Computed values

compound & space group & theory & remark & effective mass of electrons [m_0] \\
\hline
NaPoTeY & R$\bar{3}$m & r2SCAN & - & 0.45 \\
AlIn$_{5}$P$_{6}$ & P3m1 & LDA & - & 0.08 \\
BeLi$_{2}$S$_{4}$Sn & I$\bar{4}$ & PBEsol+D3 & - & 0.42 \\
MgCd4Se2Te3 & R3m & r2SCAN & - & 0.12 \\
BaCd$_{2}$O$_{3}$ & Immm & PBEsol & - & 0.20 \\
BiOS & I4/mmm & r2SCAN & - & 0.35 \\
Br$_{6}$Li$_{2}$NaP & R$\bar{3}$ & PBEsol & doubtful: two programs disagree under PBEsol & 0.81 \\
Mg2PbI6 & C2/m & optPBE-vdW & - & 0.58 \\
Ti2Ni2GeSi & R3m & WC & - & 0.91 \\
Sr2ZnTeO6 & C2/m & r2SCAN+D4 & - & 0.36 \\
Cd$_{2}$MgSTe$_{2}$ & P3m1 & PBEsol & - & 0.11 \\
AlB$_{2}$Ga$_{2}$N$_{5}$ & Cm & HSE06 & - & 0.39 \\